First-principles data

HSE06-D3(BJ)//r²SCAN+rVV10 run on α-cristobalite SiO2(101) with 4.9 single silanols per nm², etch step (*O)ZrF3 + HCl(g) → *OH + ZrClF3(g) (HCl breaking the last Zr-O back bond; once the site has reacted with 2 HF; Zr in place of the reacting Si atom; the site also has a dative bond to *OH), 1.63 nm² cell (remark: not checked against measurements) finished: adsorption energy ΔE_ads of the unreacted species (more negative = more strongly bound) = -0.29 eV, ΔE_rxn with reactants and products at infinite separation = 1.10 eV, overall reaction energy at the best site identified (reactants and products both separated) = 1.01 eV, ΔE_rxn from isolated reactants to adsorbed products (before desorption) = -0.30 eV, desorption energy of the gas-phase product = 1.40 eV
r²SCAN+rVV10 run on Ge(100)-2×1 with the dangling bond of every dimer atom saturated by one H, etch step (*Ge)2(*GeH)Ge• + Cl2(g) → (*Ge)2(*GeH)GeCl + Cl(g) (the dangling bond taking Cl from Cl2), lateral cell size: 1.28 nm² (remark: not checked against measurements; without the halogen atom's spin-orbit coupling) finished: adsorption energy ΔE_ads of the unreacted species (more negative = more strongly bound) = -0.32 eV
HSE06-D3(BJ)//r²SCAN+rVV10 run on Cl/Si0.5Ge0.5(100)-(2×1) at a coverage of one Cl on each dimer atom, etch step (*Ge)2SiCl2 + H(g) → (*Ge)SiHCl2 + *Ge• (H• breaking the Si-Ge back bond, from the Si side; once the site has reacted with 1 Cl2), before its 2.43 Å bond breaks, one Si at the site has bonded neighbors Cl at 2.03, 2.09 Å and Ge at 2.37, 2.43 Å, simulation cell area 1.22 nm² (remark: not checked against measurements; includes the strain of a crowded layer; one random arrangement of the alloy) finished: adsorption energy ΔE_ads of the unreacted species (more negative = more strongly bound) = -0.03 eV, reaction energy from separated reactants to product = -1.61 eV, reaction energy ΔE at the best site identified (product minus isolated reactants) = -2.23 eV
ωB97M-V//r²SCAN+rVV10 run on otherwise H-covered AlN(0001), reaction GeH4(g) + NH2* → NH(GeH3)* + H2(g) (exchange with a surface group; the two bonds swap partners) at a surface Al atom, H on three top atoms in four, a neighbouring Al bears H, 1.00 nm² cell (remark: not checked against measurements; the surface rearranged as it relaxed) finished: E_ads of the unreacted molecule (negative = bound) = -0.88 eV, energy of the separated products relative to the separated reactants = 0.32 eV, energy of reaction from isolated reactants to adsorbed products, before any product desorbs = -0.07 eV, desorption energy of the gaseous product = 0.39 eV
RPBE//r²SCAN+rVV10 run on otherwise H-covered 3C-SiC(001)-2×1, reaction CH3Cl(g) → CH3* + Cl* (dissociative adsorption) at the two atoms of one dimer (bare Si and bare Si), 1.52 nm² cell (remark: not checked against measurements) finished: E_ads of the unreacted molecule (negative = bound) = -0.07 eV, reaction energy relative to the separated reactants = -3.49 eV
rev-vdW-DF2//r²SCAN+rVV10 run on β-ZrF4 (100) surface, ligand transfer F* + CH3COCl → Cl* + CH3COF, which hands Cl to a top Zr atom (originally bonded to 6 F), in-plane supercell area: 1.54 nm2 (remark: not checked against measurements) finished: adsorption energy E_ads prior to reaction, with negative values for exothermic adsorption = -1.03 eV, ΔE (separated reactants → separated products) = 0.16 eV, energy of reaction from the isolated reactants to the adsorbed products, without desorption = -0.15 eV, product desorption energy = 0.32 eV
r²SCAN+rVV10 run on hydroxylated α-Al2O3(0001), with 15.3 bridging OH per nm², reaction O-AlMe(OiPr)* + H2O2 → O-Al(OMe)(OiPr)* + H2O (oxidant's insertion; following O-H* + AlMe2(OiPr) → O-AlMe(OiPr)* + CH4; the grafted Al is bonded to one O and one OH of the surface), 1.37 nm² cell (remark: not checked against measurements) finished: E_ads of the unreacted molecule (negative = bound) = -1.02 eV, energy of the separated products relative to the separated reactants = -3.98 eV, energy of reaction from isolated reactants to adsorbed products, before any product desorbs = -4.72 eV, desorption energy of the gaseous product = 0.74 eV
HSE06-D3(BJ)//r²SCAN+rVV10 run on bare β-Si3N4(10-10), etch step HF(g) → F (on 1 Si) + H (on 1 N), with the surface's N-Si parted (HF splitting its H-F bond, starting over Si and N), 1.32 nm² cell (remark: not checked against measurements) finished: adsorption energy ΔE_ads of the unreacted species (more negative = more strongly bound) = -0.63 eV, reaction energy from separated reactants to product = -2.62 eV
RPBE//r²SCAN+rVV10 run on clean m-HfO2(001), etch step *HfBr2 + HBr(g) → *HfBr2-Br + H (on 1 O), where Br is shared with Hf (HBr splitting its H-Br bond; once the site has reacted with 2 HBr), in-plane supercell area: 1.06 nm2 (remark: not checked against measurements; the surface is metastable, as it has a lower form) finished: adsorption energy E_ads prior to reaction, with negative values for exothermic adsorption = 0.11 eV
rev-vdW-DF2//r²SCAN+rVV10 run on Si(100)-2×1 with the dangling bond of every dimer atom saturated by one Cl, etch step ClF(g) → Cl (on the site's neighbour Si and a further Si) + F (on the site's own Si), with the surface's Si-Si parted, and Si-Cl formed (the first reaction of ClF near the Si-Si dimer bond of (*Si)2(*SiCl)SiCl), lateral cell size: 1.18 nm² (remark: not checked against measurements) finished: adsorption energy ΔE_ads of the unreacted species (more negative = more strongly bound) = -0.22 eV